First-principles data

Pb2FeWO6 (Fm-3m) by GGA-PBEsol -> lowest optical phonon frequency at Γ (imaginary shown as negative) -126.9 cm⁻¹
Pb<sub>7</sub>SSe<sub>5</sub>Te (R3m) by r²SCAN -> lowest optical phonon frequency at Γ (imaginary shown as negative) 19.14 cm⁻¹
ZrNbWAl<sub>9</sub> (Fmm2) by PET-OMAD-S (machine-learned potential) -> lowest optical phonon frequency at Γ (imaginary shown as negative) 66.62 cm⁻¹
Y<sub>3</sub>RhZn<sub>2</sub> (P4/mmm) by PET-OMat-S (machine-learned potential) -> lowest optical phonon frequency at Γ (imaginary shown as negative) 62.38 cm⁻¹